{"formula": "monoclinic Hf₃ZnGa₃", "sg": "C2/m, No. 12", "xc": "r²SCAN", "Drude plasma frequency [eV]": 2.97, "root-mean-square Fermi velocity [×10⁵ m/s]": 3.88, "product of electrical resistivity ρ and carrier mean free path λ [×10⁻¹⁶ Ω m²]": 23.3, "lowest Drude plasma frequency [eV]": 2.47, "maximum Drude plasma frequency [eV]": 3.58, "ρλ product along the best axis [×10⁻¹⁶ Ω m²]": 16.1}
{"formula": "TaNi4Al3", "sg": "R-3m", "xc": "r²SCAN", "Drude plasma frequency [eV]": 3.60, "root-mean-square Fermi velocity [×10⁵ m/s]": 3.39, "product of electrical resistivity ρ and carrier mean free path λ [×10⁻¹⁶ Ω m²]": 14.4, "lowest Drude plasma frequency [eV]": 3.59, "maximum Drude plasma frequency [eV]": 3.61, "ρλ product along the best axis [×10⁻¹⁶ Ω m²]": 14.2}
{"formula": "tetragonal YPt₂Cu", "sg": "P4/mmm, No. 123", "xc": "r²SCAN", "Drude plasma frequency [eV]": 3.89, "root-mean-square Fermi velocity [×10⁵ m/s]": 7.87, "product of electrical resistivity ρ and carrier mean free path λ [×10⁻¹⁶ Ω m²]": 27.5, "lowest Drude plasma frequency [eV]": 3.73, "maximum Drude plasma frequency [eV]": 4.18, "ρλ product along the best axis [×10⁻¹⁶ Ω m²]": 23.6}
{"formula": "FeAsSe", "sg": "Pmn21", "xc": "r²SCAN", "Drude plasma frequency [eV]": 1.05, "root-mean-square Fermi velocity [×10⁵ m/s]": 2.93, "product of electrical resistivity ρ and carrier mean free path λ [×10⁻¹⁶ Ω m²]": 146, "lowest Drude plasma frequency [eV]": 0.83, "maximum Drude plasma frequency [eV]": 1.25, "ρλ product along the best axis [×10⁻¹⁶ Ω m²]": 129}
{"formula": "monoclinic CoNiSn₆", "sg": "C2/m, No. 12", "xc": "r²SCAN", "Drude plasma frequency [eV]": 3.71, "root-mean-square Fermi velocity [×10⁵ m/s]": 5.88, "product of electrical resistivity ρ and carrier mean free path λ [×10⁻¹⁶ Ω m²]": 22.3, "lowest Drude plasma frequency [eV]": 3.59, "maximum Drude plasma frequency [eV]": 3.86, "ρλ product along the best axis [×10⁻¹⁶ Ω m²]": 19.7}
{"formula": "tetragonal ZrTiAg₄", "sg": "P4/mmm, No. 123", "xc": "r²SCAN", "Drude plasma frequency [eV]": 2.86, "root-mean-square Fermi velocity [×10⁵ m/s]": 4.15, "product of electrical resistivity ρ and carrier mean free path λ [×10⁻¹⁶ Ω m²]": 25.6, "lowest Drude plasma frequency [eV]": 2.20, "maximum Drude plasma frequency [eV]": 3.14, "ρλ product along the best axis [×10⁻¹⁶ Ω m²]": 20.9}
{"formula": "trigonal AgMgMnCl₆", "sg": "P3̄1c, No. 163", "xc": "r2SCAN+U", "Drude plasma frequency [eV]": 0.97, "root-mean-square Fermi velocity [×10⁵ m/s]": 1.94, "product of electrical resistivity ρ and carrier mean free path λ [×10⁻¹⁶ Ω m²]": 106, "lowest Drude plasma frequency [eV]": 0.87, "maximum Drude plasma frequency [eV]": 1.15, "ρλ product along the best axis [×10⁻¹⁶ Ω m²]": 80.3}
{"formula": "rhombohedral La₂PTe", "sg": "R3̄m, No. 166", "xc": "r2SCAN+rVV10", "Drude plasma frequency [eV]": 3.46, "root-mean-square Fermi velocity [×10⁵ m/s]": 5.55, "product of electrical resistivity ρ and carrier mean free path λ [×10⁻¹⁶ Ω m²]": 23.6, "lowest Drude plasma frequency [eV]": 2.76, "maximum Drude plasma frequency [eV]": 3.76, "ρλ product along the best axis [×10⁻¹⁶ Ω m²]": 20.2}
{"formula": "hexagonal La₂Ag₂GeSi", "sg": "P6̄m2, No. 187", "xc": "r²SCAN", "Drude plasma frequency [eV]": 1.83, "root-mean-square Fermi velocity [×10⁵ m/s]": 4.83, "product of electrical resistivity ρ and carrier mean free path λ [×10⁻¹⁶ Ω m²]": 77.7, "lowest Drude plasma frequency [eV]": 0.94, "maximum Drude plasma frequency [eV]": 2.14, "ρλ product along the best axis [×10⁻¹⁶ Ω m²]": 59.6}
{"formula": "cubic LiCu₃MnS₄", "sg": "P4̄3m, No. 215", "xc": "r²SCAN", "Drude plasma frequency [eV]": 1.76, "root-mean-square Fermi velocity [×10⁵ m/s]": 2.16, "product of electrical resistivity ρ and carrier mean free path λ [×10⁻¹⁶ Ω m²]": 37.8, "current spin polarization [%]": 100}
{"formula": "monoclinic La₄SiPBr₂", "sg": "P2/m, No. 10", "xc": "r2SCAN+rVV10", "Drude plasma frequency [eV]": 3.17, "root-mean-square Fermi velocity [×10⁵ m/s]": 4.91, "product of electrical resistivity ρ and carrier mean free path λ [×10⁻¹⁶ Ω m²]": 25.7, "lowest Drude plasma frequency [eV]": 2.24, "maximum Drude plasma frequency [eV]": 3.62, "ρλ product along the best axis [×10⁻¹⁶ Ω m²]": 20.3}
{"formula": "La3Ir2PdSn3", "sg": "P-62m", "xc": "r²SCAN", "Drude plasma frequency [eV]": 2.96, "root-mean-square Fermi velocity [×10⁵ m/s]": 4.27, "product of electrical resistivity ρ and carrier mean free path λ [×10⁻¹⁶ Ω m²]": 26.6, "lowest Drude plasma frequency [eV]": 2.35, "maximum Drude plasma frequency [eV]": 3.92, "ρλ product along the best axis [×10⁻¹⁶ Ω m²]": 15.8}
{"formula": "tetragonal YTa₄C₄", "sg": "I4/m, No. 87", "xc": "r²SCAN", "Drude plasma frequency [eV]": 4.19, "root-mean-square Fermi velocity [×10⁵ m/s]": 6.41, "product of electrical resistivity ρ and carrier mean free path λ [×10⁻¹⁶ Ω m²]": 18.9, "lowest Drude plasma frequency [eV]": 3.25, "maximum Drude plasma frequency [eV]": 5.62, "ρλ product along the best axis [×10⁻¹⁶ Ω m²]": 11.3}
{"formula": "tetragonal FeCu₅Ga₂", "sg": "P4/mmm, No. 123", "xc": "r²SCAN", "Drude plasma frequency [eV]": 6.76, "root-mean-square Fermi velocity [×10⁵ m/s]": 7.62, "product of electrical resistivity ρ and carrier mean free path λ [×10⁻¹⁶ Ω m²]": 9.97, "lowest Drude plasma frequency [eV]": 6.27, "maximum Drude plasma frequency [eV]": 7.00, "ρλ product along the best axis [×10⁻¹⁶ Ω m²]": 8.90}
{"formula": "cubic Mg₃Co₄Si₄", "sg": "I4̄3m, No. 217", "xc": "r²SCAN", "Drude plasma frequency [eV]": 3.40, "root-mean-square Fermi velocity [×10⁵ m/s]": 4.03, "product of electrical resistivity ρ and carrier mean free path λ [×10⁻¹⁶ Ω m²]": 17.5}
{"formula": "orthorhombic ScZrRu", "sg": "Cmcm, No. 63", "xc": "r²SCAN", "Drude plasma frequency [eV]": 4.06, "root-mean-square Fermi velocity [×10⁵ m/s]": 4.27, "product of electrical resistivity ρ and carrier mean free path λ [×10⁻¹⁶ Ω m²]": 13.7, "lowest Drude plasma frequency [eV]": 3.56, "maximum Drude plasma frequency [eV]": 4.42, "ρλ product along the best axis [×10⁻¹⁶ Ω m²]": 11.7}